Computed values

- amorphous In-Ga-Zn oxide (In:Ga:Zn = 1:2:1), Ga atom (with a share of the trapped electrons; neighbours O at 1.85, 1.92 and 1.97 Å; nearest metal Zn at 2.44 Å; 1.44 Å from the defect) at an O vacancy holding one H (charge -1; as H on metal; the missing O was bonded to 3 Ga; nearest metals Ga at 1.4 Å, Zn at 2.0 Å, Ga at 2.3 Å, Zn at 3.0 Å and Ga at 3.2 Å): LAK on r2SCAN geometries (remark: such values missed their lab check; a learned potential made the glass; metals trap two of the electrons, and in HSE06 such forms are almost never as stable as charge +1) quadrupole coupling C_Q of ⁷¹Ga -31.2 MHz, field-gradient asymmetry η 0.29
- amorphous InGaZnO4 generated with a cooling rate of 3 K/ps, O atom (bonded to 2 In and 1 Ga at 1.83 to 2.24 Å), quenched structure 1, no defects: HSE06 on r2SCAN geometries (remark: such values missed their lab check; a learned potential made the glass) quadrupole coupling C_Q of ¹⁷O 5.27 MHz
- hexagonal La2O3, hydrogen in an interstitial position neighboring a native oxygen interstitial (H_{i}–O_{i}), charge 0, spin 1/2, about Cs symmetry, nucleus: La with 7 O at 2.30 to 3.00 Å and 1 H at 2.70 Å, 2.54 Å from the atom with the most spin, mean of 2 alike: HSE (remark: this charge is never the stable one) net spin on the atom (in its Voronoi cell) -0.009 electrons, net p spin on the atom (in its PAW sphere) -0.001 electrons, net d spin on the atom (in its PAW sphere) -0.005 electrons, net f spin on the atom (in its PAW sphere) -0.001 electrons
- non-crystalline SiCN hydrogenated to 39 at.% H (cell formula Si36N22C28H54), reaction Si-CH3 + H2O → Si-OH + CH4 of one molecule with one Si-CH3 bond, for one 1.85 Å Si–C bond selected for low product energy, attacked Si coordinated by 2 N and 2 C, leaving C by 3 H and 1 Si, at 108°, 110° and 114° to the breaking bond: transition-state theory on r2SCAN+rVV10 (remark: not checked against measurements; the glass is a bond-switching model; may be several orders of magnitude too high; no tunnelling or back reaction) log10 of the rate constant in s⁻¹ (once the molecule is beside the bond, 25 °C) -36.7, log10 of the rate per bond in s⁻¹ (in equilibrium with the gas at 1 bar, 25 °C) -37.1